First-principles data

Within optB88-vdW//rev-vdW-DF2, HCO on MnP-type RhSi(011), Si-terminated, in the b < a < c axis setting (remark: the same calculation in rev-vdW-DF2 missed its lab check) is found to have a formation energy relative to CH₄(g), H₂O(g) and H₂(g) of 1.36 eV.
Within transition-state theory on HSE06-D3(BJ)//r2SCAN+rVV10, the reaction [C4H7O2]* + Mo(CO)6 → [C4H7O2]Mo(CO)5* + CO at a full inhibitor layer of butanoic acid (bound by nPrCOOH + OH* → C4H7O2* + H2O; 3.4 per nm²), less one molecule per cell, on amorphous SiO₂ with 4.1 OH/nm² (1.45 nm² cell, gas at 10 Pa) (remark: not checked against measurements; a higher saddle may lie on the way; an unconfirmed saddle; one patch of a glass that a learned potential made; the slab has a lower form; with estimated vibrations) is found to have a base-10 logarithm of the per-site net rate in s⁻¹ at 150 °C, assuming no competing reactions of -6.9, a base-10 logarithm of the per-site net rate in s⁻¹ at 250 °C, assuming no competing reactions of -5.5 and a base-10 logarithm of the per-site net rate in s⁻¹ at 350 °C, assuming no competing reactions of -4.5.
Within RPBE//r2SCAN+rVV10, the reaction SiH4 → SiH3* + H* on clean (0001) surface of ruthenium (1.01 nm² cell) (remark: not checked against measurements; other bonds change too) is found to have an E(adsorbed products) − E(separated reactants) of -2.18 eV.
Within ωB97M-V//ωB97X-D3(BJ), the gas-phase dissociative electron attachment e⁻ + ZnCl(OPh) → ZnCl⁻ + OPh (remark: not checked against measurements) is found to have an Eth (thermochemical, 0 K) of 0.72 eV.
Within harmonic transition-state theory on RPBE//rev-vdW-DF2, the reaction Mo(C6H6)2* → Mo(cyclo[CCHCHCHCHCH])(C6H6)* + H* on Si-terminated tetragonal MoSi2(112) precovered with 15.7 Si per nm² (1.65 nm² cell) (remark: the surface itself rearranges; the layer rearranges into a lower form than its reference; the search may have missed a lower arrangement of the layer; the layer is metastable; the barrier may be too low, as DFT didn't follow the whole path; no saddle, as the path falls straight to the products; may be too fast, as any rise to the separated fragments isn't counted) is found to have a log10 of the forward rate coefficient in s⁻¹ at 200 °C of 10.4, a log10 of the forward rate coefficient in s⁻¹ at 300 °C of 10.6, a log10 of the forward rate coefficient in s⁻¹ at 400 °C of 10.9 and a log10 of the reactive sticking coefficient at 300 °C of -5.5.
Within LC-ωPBE-D3(BJ)/SMD//B3LYP-D4, the reaction of HF with Si(OH)₃–OSiH₃ (model compound for SiO₂) that cleaves the Si–O linkage in aqueous solution (3 further explicit waters, etchant at 1 mol/L, associative path) (remark: this method missed its lab check; the change with temperature is unreliable) is found to have a lg(k/s⁻¹) per bond from Eyring theory at 80 °C and c(etchant) = 1 mol/L of 2.5.
The Hᵢ–N_O pair in baddeleyite-type hafnium(IV) oxide (charge 0, on the O site with 3 Hf at 2.04 to 2.14 Å, atom: O with 4 Hf at 2.12 to 2.28 Å and 1 N at 2.58 Å, 2.6 Å from the defect) was studied in HSE06 ΔSCF on r2SCAN geometries (remark: such values missed their lab check), where its O 1s XPS chemical shift vs. the equivalent site in the defect-free crystal equals -0.15 eV and its O 1s core-level shift with respect to the site-averaged pristine bulk value equals 0.11 eV.
A Hf atom (in C6H18HfN3; bonded to 3 N, and to 3 O of the surface) of the adsorbed product of the step O-H* + Hf(NMe2)4 → O-Hf(NMe2)3* + HNMe2 on 4H-SiC(0001) with a monolayer of OH (one on each top Si site) (coverage 1.02 per nm²) was studied in r2SCAN+rVV10 (remark: an idealized termination; the product may have lower forms), where its shortest Hf-N bond distance equals 2.07 Å, its maximum Hf–N bond length equals 2.13 Å, its closest Hf–O contact distance to the surface equals 2.04 Å, its distance from Hf to the farthest surface O atom bonded to it equals 2.41 Å and its height z (z = 0 at the top heavy atom of the adsorbate-free surface) equals 1.5 Å.
Within ωB97M-V//ωB97X-D3(BJ), the gas-phase dissociative ionization e⁻ + Sn(vinyl) → Sn + C2H3⁺ + 2 e⁻ (remark: not checked against measurements; an atom's spin-orbit lowering may be too small) is found to have an Eth (thermochemical, 0 K) of 11.10 eV.
wurtzite GaN with Gd on 8.33% of the cation sites ((0001) film at +1% biaxial strain, one quasi-random Ga44Gd4N48 cell, uniform polarization reversal through the layered hexagonal structure) was studied in HSE06 on r2SCAN+rVV10 geometries (remark: 4f levels left out), where its computed bandgap energy (at the transition state) equals 2.87 eV.
The Hᵢ–Hᵢ pair in disilicon dinitride oxide [No. 36] (charge +1, spin 1/2, about C1 symmetry, nucleus: O with 2 Si at 1.62 to 1.63 Å, 2.22 Å from the atom with the most spin) was studied in r2SCAN on HSE06 geometries (remark: this charge is never the stable one; in a test radical the isotropic part was over 25% off the all-electron value), where its isotropic part of the ¹⁷O hyperfine tensor equals -33.1 MHz and its ¹⁷O anisotropic HFCC A_aniso (A∥ = A_iso + 2A_aniso) equals -8.32 MHz.
removal of one neutral PH₃ fragment from the free GaCl(PH₃)⁻ ion to leave GaCl⁻ was studied in ωB97M-V//ωB97X-D3(BJ) (remark: not checked against measurements), where its reaction energy for dissociation at 0 K equals 0.12 eV.
An O atom (bonded to 2 In and 1 Zn; 3.14 Å from the defect) at an O vacancy (charge 0; the missing O was bonded to 2 Ga and 1 Zn; nearest metals Ga at 1.4 Å, Ga at 1.5 Å, Zn at 2.1 Å, Ga at 2.8 Å and Ga at 3.7 Å) in amorphous InGaZnO_x (In/Ga/Zn molar ratio 2/1/1) was studied in LAK on r2SCAN geometries (remark: such values missed their lab check; a learned potential made the glass), where its C_Q (e²qQ/h) of ¹⁷O equals 4.26 MHz.
Within HSE06 on r2SCAN geometries, a hydroxyl's H at interstitial H (charge -1; with two electrons trapped on metals) in amorphous In-Zn mixed oxide with a molar In-to-Zn ratio of 5:1 (remark: such values missed their lab check, which had only other elements; a learned potential made the glass; most sites may ionize in a larger cell; most sites include a lasting rearrangement of the glass; most sites are probably less stable than at charge +1) is found to have a ²H C_Q magnitude (mean of 8 sites) of 0.197 MHz, a min. absolute ²H QCC (C_Q, 8 sites) of 0.110 MHz, a max. absolute ²H QCC (C_Q, 8 sites) of 0.282 MHz and a SD (1σ) of abs(C_Q) for ²H over 8 sites of 0.058 MHz.
the gas-phase dissociation TaF5(NHMe2)⁺ (in loosely held pieces) → TaF4(NHMe2)⁺ + F was studied in ωB97M-V//ωB97X-D3(BJ) (remark: not checked against measurements), where its reaction energy for dissociation at 0 K equals 3.27 eV.
Within HSE06, interstitial H in amorphous In-Ga-Zn oxide (In:Ga:Zn = 1:1:2) (mean over samples, Fermi level at the conduction band minimum, against ½H2) (remark: a learned potential made the glass; not checked against measurements) is found to have a defect formation energy at the lowest-energy site, q = +1 of -0.99 eV and an energy of formation at the most favourable site (charge -1, only the hydride included at -1) of 0.62 eV.
Within RPBE + defect scattering theory, the point defect Siᵢ in titanium disilicide [No. 63] (remark: not checked against measurements; may not be converged with the cell's size; another form has nearly the same energy) is found to have a Δρ0,avg/c in the dilute limit of 33.0 μΩ cm per at.%.
(benzene)(1,3-cyclohexadiene)ruthenium adsorbed on a full inhibitor layer of acetylacetone (enol) (bound by Hacac + NH2* → C5H7O2* + NH3; 3.4 per nm²) on a-Si₃N₄ with 4.3 NH₂/nm² and 4.3 NH/nm² (1.16 nm² cell) was studied in rev-vdW-DF2//r2SCAN+rVV10 (remark: not checked against measurements; one patch of a glass that a learned potential made; the slab has a lower form), where its energy of molecular adsorption, with negative values meaning bound equals -0.54 eV.
polar orthorhombic ZrO₂ (space group Pca2_1) with 12.5% of the cations replaced by Gd and 6.25% of the anions replaced by F (stress-free, one quasi-random Zr28Gd4O60F4 cell) was studied in HSE06 (remark: not checked against measurements), where its VRH bulk modulus equals 196 GPa and its G_VRH equals 96 GPa.
The point defect Taᵢ in wurtzite gallium mononitride was studied in r2SCAN, where its Bader charge on Ta for defect charge state q = +5 equals 2.46 e and its Bader charge on Ta for defect charge state q = +1 equals 1.64 e.
an intermediate of the gas-phase ligand exchange MoOCl3 + AlI3 → MoOCl2I + AlClI2 (doublet, with both the old and the new bonds) was studied in ωB97X-D3(BJ), where its entropy relative to the separated reactants at 298 K and 1 bar equals -188.5 J/(mol K), its Hirshfeld charge of the first reactant fragment equals -0.02 e and its summed atomic spin populations Σρ_spin of the reactant 1 fragment equals 0.97.
Within PBEsol, adsorbed Co cluster of size n = 5 on Ti(0001) (lowest heaped or upright form) (remark: includes a change of the slab's own moment; the program warned about an electronic state; the slab's magnetism may be an artefact) is found to have a minimum Co–Co distance within the cluster of 2.23 Å, a d_min to surface Ti of 2.22 Å, a total Hirshfeld spin moment of the cluster of 3.3 μB and a metal–support adhesion energy of the whole cluster, with the free cluster held in its adsorbed shape (positive if bound) of 15.28 eV.
Within HSE06-D3(BJ)//r2SCAN+rVV10, the ligand transfer F* + SiCl2(CH3)2 → Cl* + SiFCl(CH3)2, which hands Cl to a top Y atom (originally bonded to 8 F) on YF₃(010) (1.66 nm² cell) (remark: r2SCAN+rVV10 missed its lab check on barriers; a higher saddle may lie on the way; the saddle covers only a later part of the step) is found to have an energy barrier from the adsorbed state of 0.53 eV, a transition-state energy relative to the separated reactants of -0.11 eV and an effective activation energy Ea,eff (largest uphill climb from any state to a later one, desorption included) of 0.73 eV.
hydrolytic Si–N scission mediated by aqueous H₃PO₄ in a Si(NH₂)₃-NHSi(OH)₃ cluster representing silicon nitride (3 further explicit waters, etchant at 1 mol/L, associative path) was studied in ωB97M-V/SMD//B3LYP-D4 (remark: this method missed its lab check), where its electronic energy of the ninth intermediate relative to the separated reactants (adduct) equals -124.2 kJ/mol, its electronic energy of the tenth transition state relative to the separated reactants (Si-N breaks) equals -100.2 kJ/mol and its electronic energy of the post-reaction complex with respect to the separated reactants equals -196.7 kJ mol⁻¹.